Computed values

When tetragonal molybdenum tantalum oxide (MoTaO4) (P-421m) is calculated with DFT (LDA), the E_form is -2.69 eV/atom.
When a neutral S vacancy (V(S)) in tetragonal ZrSiS (P4/nmm) (24-atom cell, from the pure elements) is calculated with DFT-r2SCAN, the defect formation energy is 3.79 eV.